PET-MAD-S 1.6 (machine-learned potential) run on Zr2CN (P4/mmm, #123), (110)-oriented surface, slab thickness = 6.9 Å finished: E_surf = 1.7 J m-2
GGA-PBE run on magnesium tin oxide MgSn2O3 (P2_1/m, #11), (010)-oriented surface, slab thickness = 8.0 Å finished: E_surf = 0.6 J m-2
GGA-PBE run on indium gallium arsenide In5GaAs6 (Cm, #8), (010)-oriented surface, slab thickness = 19.5 Å finished: E_surf = 0.5 J m-2
PET-OMat-S+D3(BJ) (machine-learned potential) run on chalcopyrite MgSnAs2 (I-42d), (110) surface, 4.3 Å film finished: E_surf = 0.7 J m-2
GGA-PBEsol run on Co-Ni-Cu compound CoNiCu (P3m1, #156), (11-20)-oriented surface, slab thickness = 4.9 Å finished: E_surf = 2.5 J m-2
PET-OMat-S (machine-learned potential) run on Ni-Fe compound NiFe (R-3m, #166), (11-20)-oriented surface, slab thickness = 5.0 Å finished: E_surf = 2.3 J m-2
MACE-MPA-0 (machine-learned potential) run on α-lithium metaaluminate (R-3m, #166), (11-20)-oriented surface, slab thickness = 5.7 Å finished: E_surf = 1.8 J m-2
SevenNet-l3i5 (machine-learned potential) run on titanium niobium oxide TiNbO4 (Cmmm, #65), (010)-oriented surface, slab thickness = 13.5 Å finished: E_surf = 0.5 J m-2